DFT results

third intermediate in the aqueous cleavage of the Si-O bond of SiF3-OSi(OH)F2 (a cluster model of SiO2) by water (helped by H3PO4), 3 further explicit waters, etchant at 1 mol/L, associative path; at this point: adduct; B3LYP-D4/C-PCM; interatomic distance r(Si-O) for the bond to the departing group: 2.002 Å
Ag [Fm-3m], Sc migration by the vacancy mechanism, on Ag's site, paired with a vacancy of Ag; r2SCAN (remark: this method missed its lab check on differences between solutes); Q with thermal equilibrium vacancies: 1.42 eV; activation energy of diffusion at a fixed vacancy concentration: 0.58 eV
am-Ga2O3, O atom (bonded to 4 Ga at 1.92 to 2.07 Å), quenched sample no. 6, free of defects; r2SCAN (remark: such values missed their lab check; a learned potential made the glass); C_Q(¹⁷O): 2.48 MHz; EFG asymmetry parameter η: 0.53
4H-SiC [P63mc], vanadium (V, which isn't a vacancy) on Si's site next to interstitial C, 4H polytype, charge 0, spin 1/2, on the quasi-cubic site of Si, about Cs symmetry, nucleus: Si with 4 C at 1.84 to 1.90 Å, 3.13 Å from the atom with the most spin, mean of 2 alike; PBEsol on HSE06 geometries; local spin population from Voronoi analysis: 0.004 electrons